{"compound": "iron-doped wurtzite GaN (16.7% of cation sites)", "system": "zero stress, one Ga₄₀Fe₈N₄₈ special quasirandom structure (SQS)", "method": "r2SCAN+rVV10", "remark": "this method missed its lab check; an electronic state is unsure", "basal-plane high-frequency permittivity ε_∞,11, 3 ∥ c": 6.08, "out-of-plane optical dielectric constant (parallel to c)": 6.30}
{"compound": "IrSi", "space_group": "Pnma", "system": "Nb diffusing by the vacancy mechanism, Ir sublattice, paired with V_Ir, lattice parameters b < a < c", "method": "r²SCAN", "remark": "this method missed its lab check; an upper bound", "extrinsic diffusion activation energy (fixed vacancy concentration) [eV]": 2.93}
{"compound": "Ag", "space_group": "Fm3̄m", "system": "Pb_Ag at the (111) CTB", "method": "r2SCAN (VASP)", "remark": "this method missed its lab check", "Δγ per 1% of sites (dilute random solution estimate) [mJ/m²]": -0.7}
{"compound": "clean (110) surface of tantalum", "system": "C atom (in CH3Ga; bonded to 3 H and Ga) of reacted GaMe3 (split into CH3Ga (on Ta) and 2 × CH3 (on Ta)), adsorption density 0.81 nm⁻²", "method": "r2SCAN+rVV10", "remark": "other products may be lower", "bond distance R(C–H) [Å]": 1.09, "bond distance R(C–Ga) [Å]": 1.96, "perpendicular height above the outermost heavy atom of the adsorbate-free substrate [Å]": 4.1}
{"compound": "R3m InGaZnO₄ with 25% of the Zn atoms replaced by B (3.1×10²¹ cm⁻³)", "system": "non-SOC calculation, crystal with distinct Ga and Zn layers, ordered array of charge-neutral dopants, local symmetry C_s, undoped lattice constants from r2SCAN", "method": "TASK on r2SCAN geometries", "remark": "the same calculation in HSE06 missed its lab check; the host is distorted throughout the cell; another form is close in energy, and other methods may prefer it", "theoretical host band gap change from the same number of free electrons alone (jellium countercharge, no dopant atoms) [eV]": -0.074, "blue shift of the absorption edge of the undoped host at the same electron concentration in jellium [eV]": 1.866, "optical effective mass of the undoped host with the same number of electrons added in a jellium background [m_0]": 0.649, "Drude plasma frequency of the pristine host with the same electron concentration and a uniform compensating background [eV]": 2.55}
{"compound": "polar orthorhombic (Pca21) Hf0.5Zr0.5O2 with Al on 6.25% of the cation sites and Ta on 6.25% of the cation sites", "system": "(001) film at 0% biaxial strain, one quasi-random Hf14Zr14Al2Ta2O64 cell", "method": "r2SCAN+rVV10", "unit-cell volume per cation site [Å3]": 33.06, "d_polar, anion average, referenced to fluorite sites [Å]": 0.256, "half the trace of the in-plane stress tensor (tensile positive) [GPa]": 0.0}
{"compound": "θ-TaN(0001), with a full layer of NH in the places of the next N", "system": "Cl atom (in Cl3Ta; bonded to Ta; accepting an H bond from N; Cl-Ta 2.39 Å; one of 2 alike) of the adsorbed product of the step N-TaCl4* + H → N-TaCl3* + HCl (earlier: TaCl5 binds at N-H and loses Cl as HCl), adsorption density 1.12 nm⁻²", "method": "r2SCAN ΔSCF on r2SCAN+rVV10 geometries", "remark": "its lab check passed, but had no case like this; an idealized termination; the program warned about the relaxation's electronic state; the slab is probably too thin, so it may be 0.4 eV off; the product may have lower forms", "Cl 2p3/2 binding energy (referenced to the Fermi level, calibrated to one measured line) [eV]": 197.94}
{"compound": "aqueous cleavage of the Si-C bond of SiH-CH2 at a corner of the cage Si4(CH2)6, whose other corners bear H (a cluster model of SiC) by F⁻", "system": "3 extra explicit H2O, [etchant] = 1 M, associative pathway", "method": "LC-ωPBE-D3(BJ)/SMD//B3LYP-D4", "remark": "this method missed its lab check", "free energy of the pre-reaction complex with respect to the isolated reactants at 25 °C [kJ/mol]": 35.3, "ΔG_TS1 relative to the sum of the isolated reactants (Si–F bond making, T = 25 °C) [kJ/mol]": 134.9, "Gibbs free energy of the intermediate (adduct) relative to the separated reactants at 25 °C [kJ/mol]": 128.5, "ΔG_PC relative to isolated reactants (T = 25 °C) [kJ/mol]": 30.8}
{"compound": "amorphous phase of Ta₂O₅", "system": "reaction Ta-O + HCl → Ta-Cl + H-O of one molecule with one Ta-O bond, transition state at one 2.01 Å bond chosen for its low TS energy, attacked Ta coordinated by 5 O, leaving O by 3 Ta at 100° and 141° to that bond", "method": "r2SCAN+rVV10", "remark": "a learned potential made the glass; the attacked bond doesn't fully break", "Bader charge on the attacked Ta atom [e]": 2.91, "net atomic charge of the leaving O from Bader analysis [e]": -1.28, "AIM charge on the chlorine atom from the reactant molecule [e]": -0.52, "atoms-in-molecules (AIM) net charge of the transferred hydrogen [e]": 0.49}
{"compound": "rutile SnO2", "space_group": "P42/mnm", "system": "Ga on Sn's site next to Zn on Sn's site, charge -2, spin 1/2, about Cs symmetry, nucleus: Sn with 6 O at 1.99 to 2.11 Å, 3.71 Å from the atom with the most spin", "method": "r2SCAN on HSE06 geometries", "remark": "the isotropic part lacks core polarization", "¹¹⁹Sn isotropic hyperfine parameter [MHz]": 14.9, "A_dip(¹¹⁹Sn) (A∥ = A_iso + 2A_dip) [MHz]": -0.43}
{"compound": "α-cristobalite SiO2(101) with 4.9 single silanols per nm²", "system": "band of the Hf-O stretch of OH bonded to Hf (mixed with the bend of OH bonded to Hf; the lower in wavenumber of 2 such; 2 modes per cell) at the reacting site before the step Hf-O-H* + HfCl4 → Hf-O-HfCl3* + HCl (earlier: HfCl4 binds at O-H and loses Cl as HCl, then H2O replaces the grafted group's Cl with OH, releasing HCl (three times)), 1.6 nm² cell", "method": "GGA-PBEsol", "remark": "such values missed their lab check in r2SCAN+rVV10", "intensity-weighted centroid of the harmonic frequencies [cm-1]": 531}
{"compound": "amorphous InZnO_x (In/Zn = 1/5)", "system": "In atom (bonded to 5 O at 2.09 to 2.21 Å), undefected host, quenched structure no. 4", "method": "r2SCAN with semicore states", "remark": "such values missed their lab check, which had only other elements; a learned potential made the glass", "C_Q(¹¹⁵In) [MHz]": -176}
{"compound": "amorphous InGaO_x (In/Ga = 3/1)", "system": "In atom (bonded to 5 O; to 6 O without the defect; 2.51 Å from the defect) at an O vacancy (charge +2; the missing O was bonded to 2 In and 1 Ga; nearest metals Ga at 2.0 Å, In at 2.5 Å, In at 3.0 Å, In at 3.2 Å and Ga at 3.4 Å)", "method": "HSE06 on r2SCAN geometries", "remark": "such values missed their lab check, which had only other elements; a learned potential made the glass; includes a lasting rearrangement of the glass", "C_Q(¹¹⁵In) [MHz]": -295}
{"compound": "InP", "system": "In_P center, spin magnetic moments of 2 and 1 μB in charge states 0 and -1, respectively", "method": "DD-r2SCAN", "remark": "such barriers missed their lab check, and real ones can be far lower", "Marcus barrier for electron capture in charge state 0 [eV]": 0.04, "hole capture barrier from Marcus theory (initial charge state -1) [eV]": 0.61}
{"compound": "GaN", "system": "Zn_Ga-V_N, spin magnetic moments of 1 and 0 μB in charge states +1 and 0, respectively", "method": "HSE", "remark": "one charge is never the lowest (negative U); such barriers missed their lab check, and real ones can be far lower", "classical electron trapping barrier from configuration-coordinate potential energy curves, defect charge +1 before capture [eV]": 0.53, "Marcus barrier for electron capture in charge state +1 [eV]": 0.59, "hole capture barrier E_b (classical, CCD, initial charge state q = 0) [eV]": 0.00, "hole capture barrier from Marcus theory (initial charge state 0) [eV]": 0.00}
{"compound": "Ge(111) surface with each topmost Ge atom bonded to one H atom", "system": "etch step (*Ge)GeCl3 + HCl(g) → *GeH + GeCl4(g) (HCl breaking the last Ge-Ge back bond), simulation box with 1.25 nm² in-plane area", "method": "r2SCAN+rVV10", "change Δp in the outward component of the cell's electric dipole moment from the starting surface to the activated complex [e Å]": -0.16, "q_Hirshfeld(reacting Cl, TS) [e]": -0.20, "q_Hirshfeld(reacting H, TS) [e]": -0.02, "Δμ per cell along the outward normal (final minus initial surface, any gaseous product removed) [e Å]": 0.45}
{"compound": "monoclinic ZrO₂", "space_group": "P2₁/c", "system": "Cl_O-Ga_Zr, charge +1, spin 1/2, on the O site with 3 Zr at a mean 2.09 Å, about C1 symmetry, nucleus: O with 1 Ga at 2.07 Å and 3 Zr at 2.26 to 2.30 Å, 2.63 Å from the atom with the most spin", "method": "DD-PBE0 on HSE06 geometries", "remark": "this charge is never the stable one", "isotropic hyperfine interaction with the oxygen-17 nucleus [MHz]": -1.37, "¹⁷O dipolar hyperfine coupling T (A∥ = a_iso + 2T) [MHz]": -3.83, "¹⁷O NQCC [MHz]": -2.42, "spin density integrated over the atom's Voronoi cell [electrons]": 0.020}
{"compound": "gaseous BCl(iPr-amd)", "system": "name: chloro(N,N'-diisopropylacetamidinato)boron", "method": "ωB97M-V//ωB97X-D3(BJ)", "remark": "not checked against measurements", "adiabatic ionisation potential (AIP) [eV]": 5.16}
{"compound": "bixbyite In₂O₃", "system": "Na_In center, charge 0, C2 symmetry, local vibrational mode: the only one, mainly a stretch of O-O", "method": "r²SCAN", "remark": "its lab check passed, but had no case like this", "harmonic wavenumber [cm-1]": 807, "harmonic frequency ω with the defect oxygen atom labeled as ¹⁸O instead of ¹⁶O [cm-1]": 784, "ω_harm (¹⁶O → ¹⁸O at an O 1.51 Å from the defect O) [cm-1]": 784}
{"compound": "the reaction HCOOH* → HCOO* + H* on Rh(211) precovered with 1.7 (Cp) per nm²", "system": "1.78 nm² cell", "method": "harmonic transition-state theory on RPBE//rev-vdW-DF2", "remark": "the search may have missed a lower arrangement of the layer; any barrier to entering the layer is left out", "log10 of the probability of reaction per impinging gas molecule at 300 °C, provided the layer does not block it": -3.9}
{"compound": "amorphous InGaO_x (In/Ga = 1/1)", "system": "In atom (bonded to 5 O; 3.78 Å from the defect) at interstitial H (charge -1; as H on metal; nearest metals In at 1.8 Å, In at 2.0 Å, Ga at 3.1 Å, Ga at 3.5 Å and Ga at 3.7 Å)", "method": "r²SCAN", "remark": "not checked against measurements; a learned potential made the glass; usually not the lowest form at this charge; without the cell's charged background, about 0.2 eV higher per unit of positive charge; with the core hole its sign may differ", "In 1s XPS binding energy shift (initial-state approximation) referenced to the mean of all In sites in the defect-free film [eV]": 0.29, "initial-state In 1s core-level binding energy shift relative to the same atom in the defect-free structure [eV]": 0.09}
{"compound": "amorphous 1:4:1 indium-gallium-zinc oxide", "system": "Ga atom (bonded to 6 O; 2.66 Å from the defect) at interstitial H (charge -1; as a hydroxyl; nearest metals Ga at 2.3 Å, Ga at 2.5 Å, Ga at 2.5 Å, Ga at 2.6 Å and Ga at 2.7 Å)", "method": "LAK on r2SCAN geometries", "remark": "such values missed their lab check; a learned potential made the glass; it may ionize in a larger cell; metals trap two of the electrons, and in HSE06 such forms are almost never as stable as charge +1", "⁷¹Ga QCC (C_Q) [MHz]": 14.3}
{"compound": "p(2×1)-O/Mo(110) (0.5 ML, threefold hollow)", "system": "surface O atom (bonded to 3 Mo, and to Mo of the adsorbate; 0.1 Å above the adsorbate-free surface's top heavy atom) beside intact adsorbed MoOCl4, adsorption density 0.89 nm⁻²", "method": "RPBE ΔSCF on r2SCAN+rVV10 geometries", "remark": "its lab check passed, but had no case like this; partly dissociated, with a bond stretched by over 18%; at best metastable, as a reacted form is lower", "O 1s binding energy (referenced to the Fermi level, calibrated to one measured line) [eV]": 530.49}
{"compound": "rock-salt MgO with 1 Zr for Mg and 2 Li for Mg in 16 formula units", "system": "lowest arrangement found, stress-free, space group Cm, pseudocubic axes a ≤ b ≤ c, single domain at 0 K and fixed strain", "method": "GGA-PBEsol", "remark": "the same calculation in r2SCAN+rVV10 missed its lab check; r2SCAN+rVV10 misses the rise in permittivity seen in real (Be,Mg)O films", "⟨ε_s⟩": 12.6, "static k-value in the a direction": 12.4, "zero-frequency dielectric constant for E ∥ b": 12.8, "c-axis static dielectric constant": 12.5}
{"compound": "dangling bond on an N atom bonded to three Ga, near SiO₂/polar-Al₀.₂₅Ga₀.₇₅N interfaces", "system": "0.9 Å into the Al0.25Ga0.75N from interface 2, the N face, (000-1), of Al0.25Ga0.75N against SiO2, total charge 0, reaction: N-H + H′2 → N-H′ + HH′", "method": "RPBE + transition-state theory with a kT/h prefactor", "remark": "one path at one site in one model; not checked against measurements", "log₁₀ of the forward reaction rate (s⁻¹) including zero-point energy at 125 °C": -20.9, "log₁₀ of the forward reaction rate (s⁻¹) including zero-point energy at 400 °C": -6.9, "log10(k_reverse [s⁻¹]) at 125 °C, incl. ZPE": -20.9, "log10(k_reverse [s⁻¹]) at 400 °C, incl. ZPE": -6.9}
{"compound": "gaseous SeHMe", "system": "name: hydrido(methyl)selenium", "method": "binary-encounter-Bethe (BEB) theory on Hartree-Fock orbitals with an ωB97M-V threshold", "remark": "this method missed its lab check", "maximum total ionisation cross section by electron impact [Å²]": 7.75}
{"compound": "Hf(HF)(NH)F* → Hf(NH)F* + HF* on Hf/N-terminated HfN(100)", "method": "RPBE//rev-vdW-DF2", "remark": "freeing the products takes more than this barrier; a reactant or product has no intact minimum", "activation barrier relative to the adsorbed reactant [eV]": 0.15}
{"compound": "amorphous 3:1:2 indium-gallium-zinc oxide", "system": "Ga atom (neighbours O at 1.86, 1.88, 1.94 and 2.30 Å; nearest metal Ga at 2.97 Å; 1.69 Å from the defect) with the most spin in its sphere at an O vacancy with one H 2.7 Å away (charge 0; as H on metal; the missing O was bonded to 1 In, 1 Ga and 2 Zn; the metals nearest to the vacant site are Ga at 1.7 Å, In at 2.0 Å, Zn at 2.8 Å, Zn at 3.0 Å and Zn at 3.0 Å)", "method": "LAK on r2SCAN geometries", "remark": "not checked against measurements; a learned potential made the glass; it may ionize in a larger cell; the isotropic part lacks core polarization; this form is never the stable one in HSE06", "isotropic hyperfine parameter for ⁶⁹Ga [MHz]": 1883, "principal ⁶⁹Ga hyperfine coupling constant of smallest magnitude [MHz]": 1813, "intermediate-magnitude principal component of the gallium-69 hyperfine interaction [MHz]": 1815, "⁶⁹Ga hyperfine coupling A_zz (largest-magnitude principal value) [MHz]": 2022}
{"compound": "AlSb (F-43m) with C on 1.56% of the Al sites (2.7×10²⁰ cm⁻³)", "system": "periodic array of neutral dopants, at the undoped r2SCAN+rVV10 lattice, no spin-orbit coupling", "method": "LAK on r2SCAN geometries", "remark": "not checked against measurements", "doping-induced conduction band edge shift ΔE_c for the lowest split level (majority spin) [eV]": -0.019, "spectral weight of the lowest majority-spin level of the split conduction band minimum [%]": 82, "shift of the second-lowest majority-spin component of the split CBM relative to the undoped CBM [eV]": 0.125, "majority-spin spectral weight of the second-lowest split conduction-band-edge level [%]": 13}
{"compound": "HfZrO4", "space_group": "Pc", "system": "Al on Zr's site next to Y on Hf's site, polar orthorhombic phase, Hf and Zr in alternate (001) planes, charge -1, spin 1/2, about C1 symmetry, nucleus: Hf with 7 O at 2.01 to 2.29 Å, 3.22 Å from the atom with the most spin", "method": "HSE", "remark": "this charge is never the stable one", "spin density integrated over the atom's Voronoi cell [electrons]": -0.003, "d contribution to the site's PAW-sphere spin magnetisation [electrons]": -0.002}
{"compound": "a-Al₂O₃ with OH coverage of 7.2 nm⁻²", "system": "surface O atom (bonded to 2 Al; 4.9 Å below the adsorbate-free surface's top heavy atom) beside reacted ZrCp(NMe2)3 (turned into C11H24N3Zr (with H from the slab, on O)), adsorption density 0.45 nm⁻²", "method": "r2SCAN on r2SCAN+rVV10 geometries", "remark": "one small patch, and a learned potential made the glass; the surface is metastable, as it has a lower form; other products may be lower", "initial-state Bader charge of O (no core hole) [e]": -1.64, "final-state Bader charge of O, including the core-hole charge [e]": -0.91}
{"compound": "gas-phase ligand exchange MgCp2 + Al(CH3)3 → Mg(CH3)Cp + Al(CH3)2Cp", "method": "PBE0-D3(BJ) on a saddle from the learned potential OrbMol-v2", "remark": "not checked against measurements; DFT didn't confirm this saddle", "electronic energy of the transition state for step 1 of 2 on the singlet pathway relative to the separated reactants [kJ/mol]": -19.5}